DFT results

diamond cubic Si, (In_Si–In_Si) defect complex, charge -1, spin 1/2, about D3d symmetry, nucleus: Si with 4 Si at 2.33 to 2.36 Å, 3.92 Å from the atom with the most spin, mean of 12 alike by DD-PBE0 on HSE06 geometries -> net spin within the atom's Voronoi cell 0.001 electrons